Computed values

1. Ga2 Se6 Zn3 (space group #146), ε_biax = +2% in the (101̄0) plane: DFT-PBEsol theoretical smallest direct gap 1.042 eV
2. Pb1 S2 Sn1 (space group #38), ε_biax = -1% in the (001) plane: DFT-HSE06 (remark: doubtful: the k-points may have missed a band edge, or a crossing of bands) theoretical smallest direct gap 1.516 eV